Simulation summary

We ran optB88-vdW//r²SCAN+rVV10 on MoCl5 adsorbed on a full inhibitor layer of 2,2,6,6-tetramethyl-3,5-heptanedione (enol) (bound by Hthd → C11H19O2* + ½ H2; 1.3 per nm²) on bare W(110) (1.48 nm² cell) (remark: not checked against measurements) and found that its molecular adsorption energy (negative if bound) is -2.56 eV. When germanium-site lithium in GeSi₃ in #115 (ordered phase of the alloy) is calculated with hybrid DFT (HSE06) (remark: a charge may not be stable; unreliable, as a larger cell changes the relaxation energy greatly; this method missed its lab check on levels), the relaxation energy for hole capture in charge state -1 is 0.22 eV and the ⟨ħω⟩ (h⁺ capture, initial q = -1) is 31 meV. We ran RPBE on Ru-doped Ir Σ5 (210)[001] symmetric tilt grain boundary (fcc) (one impurity atom per 0.83 nm²) (remark: the same calculation in r2SCAN missed its lab check) and found that its solute segregation energy to the lowest-energy site from a substitutional site in bulk Ir (negative if bound) is -0.01 eV. When Ga–O bond rupture by aqueous HF attack on gallium silicate modeled as the [Ga(OH)₃–OSi(OH)₃]⁻ cluster (3 additional explicit water molecules, 1 M etchant, pathway in which the metal first binds the incoming group) is calculated with r²SCAN-D4/SMD//B3LYP-D4 (remark: this method missed its lab check; includes the metal's uptake of water; the metal may hold too few waters; forms with a further bridge, which can be much lower, were left out), the ΔG(separated reactants → reactant complex) at 25 °C is -17.8 kJ mol⁻¹, the ΔG‡(TS1) vs. separated reactants (Ga–F formation, 25 °C) is 11.0 kJ mol⁻¹, the ΔG(INT1) at 25 °C relative to separated reactants (scissile bond intact, incoming non-water ligand coordinated to the metal) is -29.8 kJ mol⁻¹, the Gibbs free energy change from the isolated reactants to the second transition state (involving 2 H transfers) at 25 °C is 13.4 kJ mol⁻¹, the Gibbs free energy of the second intermediate (bond intact, new non-water ligand on the metal) relative to the separated reactants at 25 °C is -4.8 kJ mol⁻¹ and the Gibbs energy ΔG of the post-reactive complex relative to the reactants at infinite separation (25 °C) is -17.0 kJ mol⁻¹. When the reaction C3H7Cl2Si* → C3H7* + Cl2Si* at a full inhibitor layer of trichloro(propyl)silane (bound by Si(nPr)Cl3 → SiC3H7Cl2* + Cl*; 2.0 per nm²) on clean Cu(111) surface (1.48 nm² supercell) is calculated with transition-state theory on r²SCAN+rVV10 (remark: this method missed its lab check on layers' densities and losses; an unconfirmed saddle; the product can fall back, so it assumes a further step that takes 1 s; the products may lie far above their lowest places; with estimated vibrations), the log10 of net reaction events per site per second at 150 °C, disregarding competing reactions is -17.7, the log10 of net reaction events per site per second at 250 °C, disregarding competing reactions is -14.3, the log10 of net reaction events per site per second at 350 °C, disregarding competing reactions is -12.0 and the log10 of net reaction events per site per second at 450 °C, disregarding competing reactions is -10.4. We ran r²SCAN+rVV10 with HSE06 band edges on zinc-site hafnium in ZnTe (zinc telluride) (remark: such peaks were too low in GaN) and found that its luminescence band maximum for radiative capture of an electron by the defect with charge +2 is 1.17 eV. When MoOCl₂/β-Mo₂N(001) (mixed Mo/N termination) is calculated with RPBE//rev-vdW-DF2 (remark: the same calculation in rev-vdW-DF2 missed its lab check; some starts fell apart, so it may be short-lived), the E_ads (negative if bound) is -3.25 eV and the formation energy relative to Mo(s), HCl(g), H₂O(g) and H₂(g) is -2.68 eV. We ran HSE06 + Boltzmann transport with a constant mean free path on C15 LaIr₂ (geometry optimized at the r²SCAN level) (remark: the same calculation in r2SCAN missed its lab check) and found that its apparent carrier conc. n_Hall at 295 K (from magnitude of avg. R_H) is 1.65 ×10²² cm⁻³ and its μ_H/λ at 295 K (mean free path λ in nm) is 1.23 cm² V⁻¹ s⁻¹. When an In atom (with a share of the trapped electrons; neighbours O at 2.11, 2.12 and 2.18 Å; nearest metal In at 2.67 Å; 2.66 Å from the defect) at interstitial H (charge -1; as a hydroxyl; nearest metals Ga at 2.6 Å, In at 2.7 Å, In at 2.7 Å, In at 2.9 Å and Zn at 3.0 Å) in low-density non-crystalline InGaZnO₄ (mass density 5.24 g/cm³) is calculated with DFT (r2SCAN) (remark: such values missed their lab check, which had only other elements; a learned potential made the glass; metals trap two of the electrons, and in HSE06 such forms are almost never as stable as charge +1; includes a lasting rearrangement of the glass), the indium-115 quadrupolar coupling C_Q is -374 MHz and the η (EFG) is 0.63. When a freestanding 1.77 nm (001) film of NbAs (niobium arsenide) in #109 (thickness: 12 atomic layers, faces: nonequivalent, top termination: Nb, top-face adsorbate: N (ordered, 8.3 atoms/nm²), T: 300 K, current: in-plane <100> axis of lower conductance, projection: atomic spheres) is calculated with DFT (r2SCAN), the proportion of the total ballistic conductance G_bal in the nitrogen adlayer is 6.8 %, the fraction of the ballistic conductance carried by layer 1 from the top (Nb) is 11.9 %, the fraction of the ballistic conductance carried by layer 2 from the top (As) is 5.2 %, the fraction of the ballistic conductance carried by layer 3 from the top (Nb) is 16.1 %, the fraction of the ballistic conductance carried by layer 4 from the top (As) is 2.0 % and the fraction of the ballistic conductance carried by layer 5 from the top (Nb) is 9.0 %. When the intrinsic SF on (111) in Al in #225 (2% in-plane biaxial compression) is calculated with PBEsol on r²SCAN geometries (remark: not checked against measurements), the fault energy per unit area is 127 mJ/m². We ran B2GP-PLYP-D3(BJ)//ωB97X-D3(BJ) on the gas-phase dissociative ionization e⁻ + 4-ClC6H4NH2 → C6H4Cl⁺ (SMILES Clc1cc[c]cc1) + NH2 + 2 e⁻ (parent molecule: 4-chloroaniline) (remark: this method's mean absolute error is over its lab check's limit) and found that its 0 K thermochemical threshold energy is 12.90 eV.